According to r2SCAN+rVV10 with HSE06 band edges, the Ar(111) (Fm-3m)/SiB3(110) (Imma) heterojunction has a VBM of the film relative to the substrate of -5.73 eV and a CBM of the film relative to the substrate of 2.50 eV.
At the r2SCAN+rVV10 level, the ZrS3 homobilayer shows a perpendicular interlayer spring constant per unit area (k_⊥) of 62.6 GPa/nm, a shear-mode force constant per unit area of 18.4 GPa/nm and an interlayer gap d_gap (nucleus to nucleus) of 3.03 Å.
At the r2SCAN+rVV10 level, P4mm BaTiO3(100) on F-43m TbNiSb(100) shows a work of separation of 1.66 J/m², a d_min (film–substrate) of 1.80 Å and an interface dipole potential step ΔV of 0.129 eV.
At the r2SCAN+rVV10 with HSE06 band edges level, Ga2O3(01-12) (R-3c) with a MoO2(100) (P42/mnm) overlayer (remark: this method failed a lab check: a barrier's change between two metals on one substrate) shows a Schottky barrier height for electrons of 0.378 eV and a Schottky barrier height for holes of 4.26 eV.
At the DFT (r2SCAN) level, amorphous SiO2/HfO2 with an oxide layer of 75% Bi and 25% Ge (remark: a learned potential made the glass) shows a gate threshold voltage shift of -0.637 V, a change in thickness on adding the layer of 3.05 Å and a formation energy per cation from the crystalline oxide of -0.266 eV.
According to r2SCAN+rVV10 with HSE06 band edges, the NaRhO2(0001) (R-3m)/ZrS2(0001) (P-3m1) heterojunction has a VBM of the film relative to the substrate of 0.282 eV and a CBM of the film relative to the substrate of 1.86 eV.
Experimentally, Sc5Si3 (P63/mcm) has a density of 3.299 g/cm³ (X-ray). At the DFT (r2SCAN) level, Sc5Si3 [P63/mcm] shows a calculated density of 3.26 g/cm3, an E_compound − E_competing phases of -90 meV/atom, a cohesive energy of the solid of 5.08 eV per atom and a total density of states (TDOS) at E_F of 0.60 per eV per atom.
At the r2SCAN+rVV10 with HSE06 band edges level, the RbLaO2(10-14) (R-3m)/GaN(11-20) (P63mc) heterojunction shows a VBM of the film relative to the substrate of -1.07 eV and a CBM of the film relative to the substrate of 0.474 eV.